With rev-vdW-DF2, we obtain for Al(CH$_{3}$)$_{2}$Cl on the Al-terminated CuAl$_{2}$(001) slab (θ phase, initial Cl adatom density 8.2 per nm²) (periodic surface cell of 1.46 square nanometres) (remark: the surface itself rearranges) a d(Al–C) in the adsorbate of 1.95 Å and a d(Al–Cl) in the adsorbate of 2.14 Å.
With rev-vdW-DF2, we obtain for Al(CH3)2Cl adsorbed on Al-terminated γ-TiAl(110) precovered with 8.8 Cl per nm² (1.37 nm² cell) (remark: the surface itself rearranges; the layer rearranges into a lower form than its reference; an adsorbed state may be short-lived; the search may have missed a lower arrangement of the layer; may include a further rebuilding of the surface; the layer is metastable) a d(Al–C) in the adsorbate of 1.95 Å and a d(Al–Cl) in the adsorbate of 2.14 Å.